Calculated properties

## Al2B4N5Sb [Amm2]
HSE06@PBE results
theoretical band-gap energy: 1.3 eV